DFT results

| formula | system | method | remark | d_Hf-N [Å] | shortest Hf–C bond length [Å] | Hf-C bond length (max) [Å] | minimum Hf–O bond distance to the substrate [Å] | maximum bond length r_max(Hf–O_surf) [Å] | vertical distance above the highest heavy atom of the adsorbate-free surface [Å] |
|---|---|---|---|---|---|---|---|---|---|
| (101) surface of α-cristobalite SiO₂ with a single-silanol density of 4.9 nm⁻² | Hf atom (in C7H11HfN; bonded to N and 5 C, and to 2 O of the surface) of the adsorbed product of the step O-Hf(C5H5)(NMe2)2* + H → O-Hf(C5H5)(NMe2)* + HNMe2 (earlier: HfCp(NMe2)3 binds at O-H and loses NMe2 as HNMe2), areal coverage of 0.61 per square nanometer | r2SCAN+rVV10 | the product may have lower forms | 2.15 | 2.37 | 2.53 | 1.98 | 2.38 | 1.2 |